* amorphous SiO2 with 4.1 OH per nm², etch step (*O)3SiCl + HCl(g) + H2O(g) → (*O)2SiCl2 + *OH + H2O(g) (HCl breaking the Si-O back bond, with H2O as the proton's relay), at the Si that starts bonded to O at 1.60, O at 1.62, O at 1.64 and Cl at 2.04 Å, whose 1.64 Å bond breaks, 1.45 nm² cell: transition-state theory on RPBE//r²SCAN+rVV10 (remark: r2SCAN+rVV10 missed its lab check on barriers; one patch of a glass that a learned potential made; one site of one small amorphous model; the reference surface relaxed to a lower form; the surface is metastable, as it has a lower form) log10 of the forward rate constant (s⁻¹) at 25 °C, starting from the adsorbed reactant -11.4, log10 of the forward rate constant (s⁻¹) at 250 °C, starting from the adsorbed reactant -1.6
* F on O's site in amorphous InGaZnO4 of low density (5.24 g/cm³), at an O site originally bonded to Zn at 1.86 Å, Zn at 1.89 Å, In at 2.05 Å, Fermi level at the conduction band minimum, against ½F2 and ½O2: HSE06 (remark: a learned potential made the glass; not checked against measurements; one site in one model; includes a lasting rearrangement of the glass) defect formation energy, q = -1 0.33 eV
* Hf$_{0.5}$Zr$_{0.5}$O$_{2}$ in the polar orthorhombic Pca2_1 structure doped with Sn at 6.25% of cation sites and containing uncompensated O vacancies at 1.56% of O sites, mechanically free, single Hf$_{15}$Zr$_{15}$Sn$_{2}$O$_{63}$ SQS, monodomain, long axis as 1, polarization as 3, sign of P taken from the fluorite reference: r²SCAN (remark: not checked against measurements) stiffness tensor element c$_{44}$ 85 GPa, stiffness tensor element c$_{55}$ 77 GPa, stiffness tensor element c$_{66}$ 115 GPa
* gaseous Sb(SH), name: (sulfanyl)antimony: PBE0-D3(BJ)//ωB97X-D3(BJ) (remark: not checked against measurements) first vertical ionization energy 7.94 eV, adiabatic ionization energy 7.90 eV, vertical electron affinity (VEA) 1.34 eV, adiabatic electron affinity 1.41 eV, E(neutral) − E(anion) at the anion's equilibrium geometry 1.42 eV
* β-Si3N4(0001) with 6.0 NH2 and 6.0 NH per nm², band of the bend of NH bonded to two Si (mixed with the wag of NH2 bonded to Si; the lower in wavenumber of 2 such; one mode per cell) at the reacting site after the step N-H* + MoCl5 → N-MoCl4* + HCl, 1.5 nm² cell: GGA-PBEsol (remark: not checked against measurements; the product may have lower forms; less sure, as it couples to atoms that were held) absolute IR intensity A per cell (E-field perpendicular to the surface) 2.1 km/mol
* gaseous PCl2Br, name: bromodichlorophosphine: ωB97M-V without VV10//ωB97X-D3(BJ) permanent dipole moment (PDM) 0.54 D, isotropic static electronic polarizability 11.5 Å^3
* aqueous-phase [Fe(CH$_{4}$N$_{2}$O)(H$_{2}$O)$_{5}$]3+, octahedral, sextet, ligand bound by 1 carbonyl O; ligand, in any protonation state: urea: ωB97M-V/SMD//B3LYP-D4 with no outer waters net atomic charge of iron from intrinsic atomic orbitals 1.99 e, intrinsic atomic orbital charge on the urea ligand 0.26 e, average IAO charge per water ligand 0.15 e, maximum hydrogen IAO charge 0.457 e, Fe atomic spin density 4.38
* HfO$_{2}$ with the monoclinic P21/c structure, Ba acceptors on 3.12% of the cation sublattice, O-site vacancies (1.56%) providing charge compensation, epitaxially strained to the (001) plane of the polar phase at -3% biaxial strain, in its own lowest-energy orientation, single Hf$_{31}$BaO$_{63}$ SQS: r²SCAN+rVV10 effective coordination of Ba atoms 5.9, average bond length l$_{av}$ of Ba 2.529 Å, effective coordination of Hf atoms 6.5, average bond length l$_{av}$ of Hf 2.098 Å, effective coordination of O atoms 3.3, average bond length l$_{av}$ of O 2.098 Å
* one adsorbed Bi atom on an Ir(111) substrate: transition-state theory on RPBE with r²SCAN+rVV10's prefactor (remark: the same calculation in r2SCAN+rVV10 missed its lab check on barriers) site-to-site jump frequency per path along the easiest direction at 25 °C 2.1e+08 s⁻¹, site-to-site jump frequency per path along the easiest direction at 100 °C 1.3e+09 s⁻¹, site-to-site jump frequency per path along the easiest direction at 250 °C 9.7e+09 s⁻¹, site-to-site jump frequency per path along the easiest direction at 400 °C 3e+10 s⁻¹
* SiO2 on the polar faces of 4H-SiC, C vacancy with 3 N in place of 3 Si beside it (charge -3; 3.8 Å into the 4H-SiC from the interface at the Si face (0001) of 4H-SiC; nearest its centre are N at 0.9 Å, C at 2.0 Å and Si at 2.0 Å) in a stack: PBEsol on HSE06 geometries (remark: atoms' shifts narrowly missed their lab check; one small model of the interface; includes a wider rearrangement of the stack; atoms move off their sites) defect-induced initial-state C 1s CLS of a single atom at 2.0 Å from the centre of the defect 2.24 eV, defect-induced initial-state Si 2p CLS of a single atom at 2.0 Å from the centre of the defect -1.04 eV, defect-induced initial-state C 1s CLS of a single atom at 2.9 Å from the centre of the defect -0.26 eV, defect-induced C 1s core-level binding energy shift (initial-state approximation, single atom at 3.1 Å from the defect centre, lower-valued of 2 groups there) -0.05 eV, initial-state C 1s core-level shift (CLS) in binding energy due to the defect for a single atom at 3.1 Å from its centre (higher in value of 2 inequivalent sites there) 0.28 eV, defect-induced initial-state C 1s CLS of a single atom at 3.2 Å from the centre of the defect -0.25 eV
* solution-phase reaction H$_{2}$O$_{2}$ + GeH$_{4}$ → H$_{2}$O + GeH$_{3}$(OH) (solvent: water), in pure water, 1 M undissociated molecules, continuum solvation only: r²SCAN-D4/SMD//B3LYP-D4 (remark: checked against only a few measurements) G(products) − G(reactants) at 25 °C -351.1 kJ/mol
* W substituting for Al at the Σ5 (310)[001] symmetric tilt grain boundary in L12 Al3Sc, substituting on the most open Al site, one solute atom per 1.06 nm²: r²SCAN (remark: not checked against measurements) ΔE$_{seg}$ from a substitutional site in bulk Al$_{3}$Sc (negative = attractive) 0.25 eV
* Si-I, pair made of substitutional boron and substitutional germanium, charge -1, atom: Ge with 1 B at 2.15 Å and 3 Si at 2.42 Å, part of the defect: PBEsol ΔSCF on r²SCAN geometries (remark: such values missed their lab check; one k-point can split like atoms by about 0.3 eV) Ge 2p core-level shift with respect to Ge_Si in the 0 charge state -0.37 eV
* silyl-transfer reaction WCl$_{5}$ + SiHCl$_{3}$ → W(SiCl$_{3}$)Cl$_{4}$ + HCl in the gas phase: ωB97X-D3(BJ) interatomic distance R(W-Si) of the newly created bond in the first product 2.49 Å, first-product Mayer bond order for the newly created W–Si bond 0.86, W Hirshfeld charge (first product) 0.36 e, H-Cl distance (new bond, second product) 1.28 Å, Mayer's bond order for the new hydrogen-chlorine bond in the second-listed product 0.99
* non-crystalline In–Ga–Zn oxide with [In]:[Ga]:[Zn] = 1:1:4, Zn atom (bonded to 4 O; 3.82 Å from the defect) at interstitial H (charge -1; as H on metal; nearest metals Zn at 1.7 Å, Zn at 1.8 Å, Zn at 2.2 Å, Zn at 2.7 Å and Zn at 2.9 Å): LAK on r²SCAN geometries (remark: such values missed their lab check; a learned potential made the glass; usually not the lowest form at this charge; the sign means little, as η is near 1) C_Q(⁶⁷Zn) 11.0 MHz
* an O vacancy with added S near the interface of amorphous Al2O3 on amorphous InGaZn4O7, 0.1 Å into the amorphous Al2O3 from interface 1: r²SCAN (remark: one site in one model; shallow levels aren't counted; the defect moves or rebonds away from this site; includes a wider rearrangement of the stack; a charge that is stable in HSE06 wasn't tried in r2SCAN; its depth differs with its charge) energetically favored charge state with the Fermi level at the top of the valence band of amorphous InGaZn$_{4}$O$_{7}$ 2 e, equilibrium defect charge in the n-type limit, E$_{F}$ = E$_{C}$ of amorphous InGaZn$_{4}$O$_{7}$ 0.00 e
* isolated Mg⁰–Ta⁰ atom pair, pair energy minus the sum of the isolated-atom energies, lowest state found: scalar-relativistic ωB97M-V (remark: not checked against measurements) interatomic potential at 0.6 Å 692.1 eV, interatomic potential at 0.7 Å 400.9 eV, interatomic potential at 0.8 Å 248.6 eV
* beta-Ga$_{2}$O$_{3}$ [C2/m, no. 12], tungsten incorporated on the gallium sublattice, octahedrally coordinated Ga site, q = +3, defect density 1e20 cm⁻³, without phonon-carrier scattering: HSE06 (partly with r²SCAN force constants) + T-matrix and Boltzmann transport (remark: the same calculation in r2SCAN missed its lab check on dopants that give free carriers; the change in the bonds probably reaches beyond the atoms calculated; the longest shear waves are probably too slow) mode-averaged phonon scattering rate at 1 THz due solely to defect-induced mass disorder 0.25 ns⁻¹
* gaseous Mo(O)H4: PBE0-D3(BJ) dipole moment of the molecule, μ 2.17 D, E$_{HOMO}$ -8.56 eV, computed HOMO-LUMO energy gap 5.24 eV, vibrational zero-point energy 83.0 kJ/mol, S°_298 269 J/(mol K), harmonic ν̃ of the most intense IR band 1885 1/cm
* monoclinic CoZn$_{13}$ [C2/m, no. 12]: RPBE//rev-vdW-DF2 (remark: not checked against measurements) formation enthalpy 0.0 eV atom⁻¹
* vacuum-separated Hf$_{0.5}$Zr$_{0.5}$O$_{2}$ (011) slab containing 8 cation planes and constructed from the non-centrosymmetric orthorhombic structure (space group Pca2_1), polar c axis, layer-by-layer Hf/Zr ordering, OH⁻ and H⁺ adsorbed on the positive and negative faces respectively, each at 2 per 37 Å²: one-shot HSE06 on r²SCAN+rVV10 orbitals and geometries (remark: not checked against measurements; includes the effect of the field from its faces' net charge) surface excess energy per unit area relative to the parent crystal and gaseous H$_{2}$O at 0 K, averaged over both sides 1.063 J/m2, ΔE vs. bulk m-phase (P21/c) and free H$_{2}$O at 0 K 377.0 meV per cation
* the reaction CH2C(O)CHC(O)CHO* → CH2C(O)CHC(O)CO* + H* on Cu(111): rev-vdW-DF2 (remark: not checked against measurements) reaction energy E$_{rxn}$, non-interacting separate adsorbates 0.51 eV
* cyclo[CH$_{2}$CH$_{2}$CH$_{2}$CH$_{2}$CH$_{2}$CH]* → cyclo[CH$_{2}$CH$_{2}$CH$_{2}$CH$_{2}$CHCH]* + H* on Mo(110): RPBE//rev-vdW-DF2 (remark: not checked against measurements) reaction energy E$_{rxn}$, non-interacting separate adsorbates -0.41 eV
* the aqueous oxidation of the Si-Si bond of SiH(GeH3)(SiH3)-SiH3 (a cluster model of SiGe) by HO2⁻, 3 further explicit waters, etchant at 1 mol/L, multistep oxidation: B3LYP-D4/C-PCM (remark: this method missed its lab check) ΔG(lower → upper point) at T = 25 °C using the barrier-determining pair from ωB97M-V 60.5 kJ/mol